Calculated properties

When a surface In atom (bonded to 4 O, and to C of the adsorbate; 1.1 Å below the adsorbate-free surface's top heavy atom) beside intact adsorbed AlMe3 on bare amorphous InGaZnO4 (coverage 0.86 per nm²) is calculated with r2SCAN ΔSCF on r2SCAN+rVV10 geometries (remark: its lab check passed, but had no case like this; one small patch, and a learned potential made the glass; its calibration, in a metal, may not carry over; at best metastable, as a reacted form is lower), the In 3d5/2 core-level binding energy (CLBE, from the surface's pre-adsorption vacuum level, aligned to one measured peak) is 450.37 eV.
When a Ga atom (bonded to 4 O at 1.80 to 1.92 Å) in amorphous In-Ga oxide (In:Ga = 1:2) (defect-free, quenched sample 2) is calculated with HSE06 on r2SCAN geometries (remark: such values missed their lab check; a learned potential made the glass), the ⁷¹Ga quadrupolar coupling constant C_Q is -19.8 MHz.
When the (107)[010] symmetric tilt grain boundary in C11b WSi2 is calculated with PBEsol + SOC + Landauer transport (remark: the same calculation in r2SCAN missed its lab check on pure metals' clean boundaries; sensitive to the cell, as the crystal has few channels; may not be converged), the resistance-area product is 9.26 fΩ m², the average electron reflection coefficient is 59.8 % and the Landauer G/A is 0.06463 ×10¹⁵ S/m².
When polar orthorhombic (Pca2_1) HfO$_{2}$, La on 6.25% of cation sites, compensating O vacancies on 1.56% of O sites, uncompensated O vacancies on 1.56% of O sites (fully relaxed, single Hf$_{30}$La$_{2}$O$_{62}$ SQS) is calculated with r2SCAN+rVV10, the Q$_{Bader}$(La), mean is 2.04 e, the Q$_{Bader}$(Hf), mean is 2.69 e and the Q$_{Bader}$(O), mean is -1.37 e.
We ran optB88-vdW//rev-vdW-DF2 on dissociation of cyclic CH(SiI$_{2}$)CHCHCHCH* into (Cp)* + SiI$_{2}$* on Si-terminated CoSi$_{2}$(111) (remark: the same calculation in rev-vdW-DF2 missed its lab check) and found that its transition-state energy relative to the adsorbed reactant is 0.52 eV.
When migration of the Mg$_\text{Ti}$–V$_\text{Ti}$ pair in hexagonal close-packed Ti (path: the lowest for long-range travel within one plane) is calculated with RPBE (remark: a rival form or path lies close; the same calculation in PBEsol missed its lab check), the migration volume (positive if pressure raises the barrier) is -1.5 Å³, the rate of change of the diffusion barrier with equibiaxial tensile strain in the (001) plane is 20 meV/%, the min. dE_m/dε over orientations (uniaxial stress ∥ [100], tensile ε > 0) is -29 meV/% and the maximum strain derivative of the migration barrier over orientations, uniaxial stress along [100] (tensile strain positive) is 76 meV/%.
We ran scalar-relativistic r2SCAN on an isolated neutral Mo–La atom pair (lowest state identified, spin-unrestricted SCF) and found that its excess of α over β electrons at an interatomic distance of 1.4 Å is 1, its excess of α over β electrons at an interatomic distance of 1.5 Å is 1, its excess of α over β electrons at an interatomic distance of 1.6 Å is 1, its excess of α over β electrons at an interatomic distance of 1.8 Å is 1, its excess of α over β electrons at an interatomic distance of 2 Å is 3 and its excess of α over β electrons at an interatomic distance of 2.2 Å is 3.
When (0001)-oriented wurtzite-type AlN between Zr-terminated ZrB$_{2}$(0001) electrodes at zero bias (idealized single-domain stack with sharp interfaces, film of 8 cation planes, its in-plane lattice imposed on ZrB$_{2}$ (AlB$_{2}$ prototype)) is calculated with LDA on r2SCAN+rVV10 geometries (remark: not checked against measurements), the electric field in the film perpendicular to the interfaces (positive in the polarisation direction) is 11.7 MV/cm.
When the etch step (*O)3SiBr + HF(g) → (*O)2SiBrF + *OH (HF breaking the Si-O back bond) on (101)-oriented α-cristobalite SiO$_{2}$ with 4.9 single surface silanol groups per square nanometer (supercell cross-section 1.63 nm²) is calculated with r2SCAN+rVV10 (remark: not checked against measurements), the initial-state adsorption energy E$_{ad}$ (negative for binding) is -0.64 eV, the E$_{rxn}$ (product minus isolated reactants) is 0.60 eV and the reaction energy from separated reactants to product at the most favorable site found is -0.45 eV.
When Ca3Au [Pnma] (r2SCAN structure, axes c < a < b) is calculated with r2SCAN + SOC, the mean Fermi velocity v$_{F}$ is 3.17 ×10⁵ m/s.
We ran rev-vdW-DF2 on the bond scission of adsorbed SiN(CH$_{3}$)$_{2}$ that gives N(CH$_{3}$)$_{2}$* and Si* on tungsten (110) (remark: this method missed its lab check) and found that its transition-state energy relative to the adsorbed reactant is 0.45 eV.
When the 13 non-hydroxyl O atoms (those within 4 Å of the defect) at interstitial H (charge +1; as a hydroxyl; nearest metals Ga at 2.4 Å, Zn at 2.6 Å, In at 2.6 Å, Ga at 2.7 Å and Zn at 2.9 Å) in a-InGaZnO (In:Ga:Zn = 1:3:2) is calculated with r²SCAN (remark: not checked against measurements; a learned potential made the glass; without the cell's charged background, about 0.2 eV higher per unit of positive charge), the average initial-state O 1s core-level binding energy shift relative to the same atoms in the defect-free structure is 0.06 eV.
We ran LAK on r2SCAN geometries on an O atom (bonded to 3 In and 1 Ga; 3.57 Å from the defect) at interstitial H (charge -1; as a hydroxyl; nearest metals Ga at 2.5 Å, Ga at 2.6 Å, In at 2.8 Å, Ga at 3.1 Å and Ga at 3.1 Å) in a-InGaZnO (In:Ga:Zn = 2:1:1) (remark: such values missed their lab check; a learned potential made the glass; it may ionize in a larger cell; metals trap two of the electrons, and in HSE06 such forms are almost never as stable as charge +1; includes a lasting rearrangement of the glass) and found that its ¹⁷O quadrupole coupling C_Q (eQV_zz/h) is -3.04 MHz.
When monoclinic (P21/c) ZrO2 with Y on 12.5% of the cation sites and compensating vacancies on 3.12% of the O sites, with the dopants filling adjacent cation planes in turn, normal to the polar phase's a axis (stress-free, Zr28Y4O62 cell) is calculated with PBEsol (remark: not checked against measurements; the polar phase is strongly distorted), the energy difference from the polar Pca2_1 phase, E − E(Pca2_1) is -29.6 meV per formula unit.
When the gas-phase dissociative electron attachment e⁻ + SiCl2(OH) → SiCl2 + OH⁻ is calculated with ωB97M-V//ωB97X-D3(BJ) (remark: not checked against measurements), the thermochemical threshold E$_{th}$(0 K) is 1.69 eV.
We ran LDA on r2SCAN+rVV10 geometries on N in place of O at the 180° domain wall on (010) in polar orthorhombic (Pca21) HfO2 (with the tetragonal pattern reversed and the polar layers in register, which is locally Pbca, charge -1, defect at (0.25, 0.25, 0.25) of the non-polar parent's cell, 4-fold O site, one defect per 53 Å² of wall, wall moving with oxygen staying in its cation tetrahedron) (remark: not checked against measurements) and found that its ΔE‡ for motion of the undefected domain wall, same area of wall is 1.975 eV.
We ran PBE0-D3(BJ)//ωB97X-D3(BJ) on gaseous NFCl2 (name: dichlorofluoroamine) (remark: not checked against measurements; not a one-electron transition, so may not be a spectrum's first strong band) and found that its E(neutral) − E(anion) at the optimised anion geometry (weakly bound fragments) is 3.66 eV.
When Cl at the coincidence interface of Ru(0001) with β-Si3N4(0001) (one solute atom per 1.58 nm², matched at 25:3 surface cells, rotated by 30°, Si3N4 strained by 2.6% and 2.6%) is calculated with RPBE (remark: not checked against measurements; an idealized interface, with no sites tried inside the Si3N4), the energy change on moving the solute from a substitutional site in bulk Ru to the most stable segregation site is -2.67 eV.
We ran PBEsol on a coherent epitaxial Cu layer on clean TaC(100) (remark: the same calculation in r2SCAN+rVV10 missed its lab check on wetting) and found that its energy per atom to add ML 1, referenced to strain-free bulk metal (negative if wetting) is 0.70 eV, its energy change per atom on transferring metal from its unstrained bulk to monolayer 2 is -0.19 eV, its energy change per atom on transferring metal from its unstrained bulk to monolayer 3 is 0.17 eV, its Δγ for the first monolayer, bulk-metal reference is 1.13 J m-2 and its binding energy per atom of the first monolayer relative to free atoms (positive = bound) is 3.38 eV.
When the gas-phase dissociative electron attachment e⁻ + FeMe2 → FeMe⁻ + CH3 is calculated with ωB97M-V//ωB97X-D3(BJ) (remark: not checked against measurements), the thermochemical threshold E$_{th}$(0 K) is 1.82 eV.
When gaseous SiHCl2Br (name: bromodichlorosilane) is calculated with binary-encounter-Bethe (BEB) theory on Hartree-Fock orbitals with an ωB97M-V threshold (remark: not checked against measurements), the total electron-impact ionization cross section Q$_{ion}$(100 eV) is 12.0 Å², the total electron-impact ionization cross section Q$_{ion}$(200 eV) is 9.19 Å², the total electron-impact ionization cross section Q$_{ion}$(500 eV) is 5.21 Å² and the total electron-impact ionization cross section Q$_{ion}$(1000 eV) is 3.11 Å².
We ran r2SCAN+rVV10 on isopropanol adsorbed on amorphous HfO2 with 6.7 OH per nm² (1.19 nm² cell) (remark: one patch of a glass that a learned potential made) and found that its change in surface dipole moment per simulation cell upon adsorption (positive when its positive end faces outward) is 0.10 e Å, its ZPE correction to E$_{ads}$ is 0.05 eV and its entropy of adsorption in the harmonic approximation at 250 °C and 1 bar is -173 J/(mol K).
When the gas-phase reaction SeCl(OEt) → SeCl + OEt is calculated with a collision-limit estimate on ωB97M(2)//PBE0-D3(BJ) (remark: not checked against measurements), the log₁₀ of the upper-bound high-pressure-limit rate coefficient in s⁻¹ at 200 °C is -7.8, the log₁₀ of the upper-bound high-pressure-limit rate coefficient in s⁻¹ at 300 °C is -3.2 and the log₁₀ of the upper-bound high-pressure-limit rate coefficient in s⁻¹ at 400 °C is 0.0.
When the reaction [C2H5S2]* + MoO2Cl2 → Cl* + [C2H5S2]MoO2Cl at a full inhibitor layer of 1,2-ethanedithiol (bound by ethanedithiol + OH* → C2H5S2* + H2O; 2.7 per nm²) on a-Al$_{2}$O$_{3}$ slab with 7.2 surface OH per nm² (simulation cell cross-section 1.11 nm²) is calculated with r2SCAN+rVV10 (remark: not checked against measurements; an unconfirmed saddle; one patch of a glass that a learned potential made; the slab has a lower form), the TS energy relative to separated reactants is -0.59 eV and the activation barrier relative to the adsorbed state is 0.51 eV.